First-principles data

Crystal & System & Functional & Remark & Result \\
\hline
fluorine substituting for oxygen in amorphous InGaZnO$_{4}$ with a low density of 5.53 g/cm³ & charge -1, as a fluoride ion, with two electrons trapped near it, with F bonded to In at 2.27 Å, In at 2.28 Å, In at 2.51 Å & DFT (r2SCAN) & a learned potential made the glass; the ion has left its site, so it's more like an interstitial near a neutral vacancy & maximum harmonic wavenumber ν̃_max of the defect atoms, host held fixed 287 cm^-1; AIM charge q(F) of that atom -0.82 e \\
interstitial O in a non-crystalline In-Ga-Zn mixed oxide (In:Ga:Zn = 3:2:1 by moles of metal) & charge -2, as an oxide ion, with O bonded to Ga at 1.88 Å, Ga at 1.97 Å, In at 2.14 Å & DFT (r2SCAN) & a learned potential made the glass & maximum harmonic wavenumber ν̃_max of the defect atoms, host held fixed 568 cm^-1; AIM charge q(O) of that atom -1.31 e \\